DFT results

| Compound | Space group | Case | Theory | Remark | Result |
|---|---|---|---|---|---|
| Pt5ScP | P4/mmm, No. 123 | - | PBEsol | - | elastic modulus C33 380.8 GPa; elastic modulus C44 68.29 GPa; Hill-averaged Poisson ratio 0.337; polycrystalline longitudinal elastic wave velocity vl 4.620 km/s; transverse sound velocity vt of the polycrystalline aggregate 2.292 km/s; θD^el 308.7 K |
| AgW6Se8 | R-3, No. 148 | - | r2SCAN | - | elastic modulus C33 167.7 GPa; elastic modulus C44 25.43 GPa; Hill-averaged Poisson ratio 0.331; polycrystalline longitudinal elastic wave velocity vl 2.880 km/s; transverse sound velocity vt of the polycrystalline aggregate 1.448 km/s; θD^el 174.9 K |
| PtMn5 | P-62m, No. 189 | on the lattice of Mn5Ni | r2SCAN | - | elastic modulus C33 757.6 GPa; elastic modulus C44 190.2 GPa; Hill-averaged Poisson ratio 0.318; polycrystalline longitudinal elastic wave velocity vl 7.329 km/s; transverse sound velocity vt of the polycrystalline aggregate 3.784 km/s; θD^el 578.8 K |
| Al2TlZr | P4/mmm, No. 123 | - | r2SCAN | - | elastic modulus C33 140.6 GPa; elastic modulus C44 37.51 GPa; Hill-averaged Poisson ratio 0.346 |
| ZnZrPd2 | P63/mmc | - | PBEsol | - | elastic modulus C33 256.9 GPa; elastic modulus C44 39.09 GPa; Hill-averaged Poisson ratio 0.363; polycrystalline longitudinal elastic wave velocity vl 4.905 km/s; transverse sound velocity vt of the polycrystalline aggregate 2.276 km/s; θD^el 299.2 K |
| Sc2Rh4ZnSn | R-3m | - | r2SCAN | - | elastic modulus C33 294.1 GPa; elastic modulus C44 76.23 GPa; Hill-averaged Poisson ratio 0.293; polycrystalline longitudinal elastic wave velocity vl 5.553 km/s; transverse sound velocity vt of the polycrystalline aggregate 3.003 km/s; θD^el 399.8 K |
| CdLaPO | R-3m, No. 166 | - | r2SCAN | - | elastic modulus C33 144.2 GPa; elastic modulus C44 46.03 GPa; Hill-averaged Poisson ratio 0.272; polycrystalline longitudinal elastic wave velocity vl 4.927 km/s; transverse sound velocity vt of the polycrystalline aggregate 2.759 km/s; θD^el 334.5 K |
| CrCa2O3Br | P4/nmm, No. 129 | - | rVV10 | not the ground state | elastic modulus C33 49.40 GPa; elastic modulus C44 27.49 GPa; max. atomic spin moment ms 2.354 Bohr magnetons; Hill-averaged Poisson ratio 0.228 |
| ScSb5Te9 | P3m1, No. 156 | - | rVV10 | - | elastic modulus C33 44.23 GPa; elastic modulus C44 22.31 GPa; Hill-averaged Poisson ratio 0.259 |
| AlSnMg6 | P4/mmm, No. 123 | - | LDA | - | elastic modulus C33 91.60 GPa; Hill-averaged Poisson ratio 0.285; polycrystalline longitudinal elastic wave velocity vl 5.452 km/s; transverse sound velocity vt of the polycrystalline aggregate 2.990 km/s; θD^el 361.1 K |
| zirconium(IV) sulfide | P63mc, No. 186 | - | r2SCAN+D3(BJ) | - | elastic modulus C33 35.50 GPa; elastic modulus C44 6.79 GPa; Hill-averaged Poisson ratio 0.248 |
| Ti2CSb | P63/mmc, No. 194 | - | PBEsol | - | elastic modulus C33 254.2 GPa; elastic modulus C44 103.5 GPa; Hill-averaged Poisson ratio 0.318; polycrystalline longitudinal elastic wave velocity vl 5.995 km/s; transverse sound velocity vt of the polycrystalline aggregate 3.099 km/s; θD^el 423.2 K |
| Al3MoRu2 | P4/mmm | on the lattice of Ti3MoRu2 | r2SCAN | - | elastic modulus C33 235.2 GPa; elastic modulus C44 98.43 GPa; Hill-averaged Poisson ratio 0.272; polycrystalline longitudinal elastic wave velocity vl 6.026 km/s; transverse sound velocity vt of the polycrystalline aggregate 3.371 km/s; θD^el 454.1 K |
| TiTa3C2Ge2 | P3m1, No. 156 | - | r2SCAN | - | elastic modulus C33 315.9 GPa; elastic modulus C44 168.4 GPa; Hill-averaged Poisson ratio 0.300; polycrystalline longitudinal elastic wave velocity vl 5.408 km/s; transverse sound velocity vt of the polycrystalline aggregate 2.888 km/s; θD^el 399.2 K |
| SrPbAsBr | R3m, No. 160 | - | rev-vdW-DF2 | - | elastic modulus C33 31.47 GPa; elastic modulus C44 14.84 GPa; optical transition energy (median) 3.716 eV; Hill-averaged Poisson ratio 0.261 |
| Gd3ZnO | R-3m, No. 166 | - | PBEsol | - | elastic modulus C33 134.1 GPa; elastic modulus C44 54.61 GPa; Γ-point frequency of the computational cell's topmost phonon branch 418.1 1/cm; max. atomic spin moment ms 6.934 Bohr magnetons; Hill-averaged Poisson ratio 0.256; polycrystalline longitudinal elastic wave velocity vl 4.055 km/s |
| RuIn2 | I4/mcm | on the lattice of RuSn2 | PBEsol | - | elastic modulus C33 78.27 GPa; elastic modulus C44 64.17 GPa; Hill-averaged Poisson ratio 0.149; polycrystalline longitudinal elastic wave velocity vl 3.616 km/s; transverse sound velocity vt of the polycrystalline aggregate 2.322 km/s; θD^el 283.4 K |
| Al2TeSe | P3m1, No. 156 | - | HSE06+D3 | - | elastic modulus C33 18.01 GPa; elastic modulus C44 4.60 GPa; Hill-averaged Poisson ratio 0.239 |
| CuCd2GaTe4 | I-42m | - | PBEsol | - | elastic modulus C33 66.86 GPa; elastic modulus C44 25.56 GPa; Hill-averaged Poisson ratio 0.327; polycrystalline longitudinal elastic wave velocity vl 3.519 km/s; transverse sound velocity vt of the polycrystalline aggregate 1.784 km/s; θD^el 191.3 K |
| WNiP2 | P63/mmc, No. 194 | - | PBEsol | - | elastic modulus C33 396.2 GPa; elastic modulus C44 160.9 GPa; Hill-averaged Poisson ratio 0.264; polycrystalline longitudinal elastic wave velocity vl 6.292 km/s; transverse sound velocity vt of the polycrystalline aggregate 3.565 km/s; θD^el 499.4 K |
| Al4CN2O | I-42m, No. 121 | - | r2SCAN | - | elastic modulus C33 297.9 GPa; elastic modulus C44 164.0 GPa; Hill-averaged Poisson ratio 0.254; polycrystalline longitudinal elastic wave velocity vl 10.35 km/s; transverse sound velocity vt of the polycrystalline aggregate 5.946 km/s; θD^el 890.1 K |
| NbTiS | P4/nmm, No. 129 | - | GFN1-xTB (tight binding) | doubtful: it relaxed to a cell whose proportions differ from the given one's by over 8% | elastic modulus C33 245.8 GPa; elastic modulus C44 67.52 GPa; Hill-averaged Poisson ratio 0.240 |
| Sn2AuPd9 | P4/mmm, No. 123 | - | HSE06 | - | elastic modulus C33 204.1 GPa; elastic modulus C44 56.29 GPa; Hill-averaged Poisson ratio 0.378; polycrystalline longitudinal elastic wave velocity vl 4.261 km/s; transverse sound velocity vt of the polycrystalline aggregate 1.885 km/s; θD^el 252.2 K |
| HgMg7S6Se2 | P3m1 | - | r2SCAN | - | elastic modulus C33 97.69 GPa; elastic modulus C44 16.41 GPa; Hill-averaged Poisson ratio 0.348; polycrystalline longitudinal elastic wave velocity vl 5.155 km/s; transverse sound velocity vt of the polycrystalline aggregate 2.487 km/s; θD^el 289.0 K |
| Zr8Ru3Pd | P4/mmm | on the lattice of Ti8Ru3Pd | r2SCAN | - | elastic modulus C33 360.7 GPa; elastic modulus C44 125.7 GPa; Hill-averaged Poisson ratio 0.345; polycrystalline longitudinal elastic wave velocity vl 6.572 km/s; transverse sound velocity vt of the polycrystalline aggregate 3.200 km/s; θD^el 430.8 K |
| Mn2C | P63/mmc | on the lattice of Mn2N | r2SCAN | - | elastic modulus C33 854.0 GPa; elastic modulus C44 230.9 GPa; Hill-averaged Poisson ratio 0.231; polycrystalline longitudinal elastic wave velocity vl 9.248 km/s; transverse sound velocity vt of the polycrystalline aggregate 5.468 km/s; θD^el 880.7 K |
| SnNi5Mg | P4/mmm, No. 123 | - | r2SCAN | - | elastic modulus C33 218.0 GPa; elastic modulus C44 76.36 GPa; Hill-averaged Poisson ratio 0.356 |
| Al3Ga3InAs7 | R3m, No. 160 | - | r2SCAN | - | elastic modulus C33 147.5 GPa; elastic modulus C44 37.58 GPa; Hill-averaged Poisson ratio 0.249; Vickers hardness (empirical model) 6.457 GPa; polycrystalline longitudinal elastic wave velocity vl 5.235 km/s; transverse sound velocity vt of the polycrystalline aggregate 3.025 km/s |
| Al4NiCoRu2 | P4mm, No. 99 | - | HSE06 | - | elastic modulus C33 371.0 GPa; elastic modulus C44 122.8 GPa; Hill-averaged Poisson ratio 0.239; polycrystalline longitudinal elastic wave velocity vl 7.136 km/s; transverse sound velocity vt of the polycrystalline aggregate 4.179 km/s; θD^el 596.3 K |
| Zr6C | P-31m | - | PBEsol | - | elastic modulus C33 175.1 GPa; elastic modulus C44 42.01 GPa; Hill-averaged Poisson ratio 0.304; polycrystalline longitudinal elastic wave velocity vl 5.133 km/s; transverse sound velocity vt of the polycrystalline aggregate 2.722 km/s; θD^el 331.3 K |
| NaMgSbI6 | P312 | - | r2SCAN | - | elastic modulus C33 20.66 GPa; elastic modulus C44 5.49 GPa; Hill-averaged Poisson ratio 0.299; polycrystalline longitudinal elastic wave velocity vl 2.413 km/s; transverse sound velocity vt of the polycrystalline aggregate 1.291 km/s; θD^el 126.2 K |
| AlCoMg2 | P63/mmc, No. 194 | on the lattice of Mg2PtAl | PBEsol | - | elastic modulus C33 77.97 GPa; elastic modulus C44 35.52 GPa; Hill-averaged Poisson ratio 0.277; polycrystalline longitudinal elastic wave velocity vl 5.546 km/s; transverse sound velocity vt of the polycrystalline aggregate 3.082 km/s; θD^el 393.0 K |